| Crystal | System | Theory | d(N_ads–Ir_surf), shortest [angstrom] | Intramolecular C–N bond length of the adsorbed species [angstrom] | N-N bond length of the adsorbed species [angstrom] |
|---|---|---|---|---|---|
| (CH3)2NNH2 adsorbed on F-precovered Ir(111) with 9.7 F atoms per nm² | 1.03 nm² surface supercell | rev-vdW-DF2 | 2.09 | 1.49 | 1.50 |